At the MS1 level, WPd2Ag intermetallic (P4/mmm) shows a theoretical band gap of 0.00 eV. According to sX-LDA, SrZn2Sb2O8 (P-3) has a theoretical band gap of 3.41 eV. According to HSE06+D3(BJ), a free-standing 2D crystal of HfZrTaS6 (hafnium zirconium tantalum sulfide) (P312) (1 layer) has a theoretical band gap of 0.00 eV. At the PBEsol+DMFT level, Fe3Ga intermetallic (I4/mmm) shows a theoretical band gap of 0.00 eV. According to HSE06, LaZnAl intermetallic (Imm2) has a theoretical band gap of 0.00 eV. According to PBE0, Be2Cd2STe3 (Pmm2) has a theoretical band gap of 2.52 eV. At the PBEsol level, the (10-10) surface of PdNi2 (P-3m1) (4.5 Å film) shows a theoretical band gap of 0.00 eV. According to HSE06, a (101) film of PtGaSi (about 10 Å thick (on the ordered crystal's own axes)) has a theoretical band gap of 0.00 eV.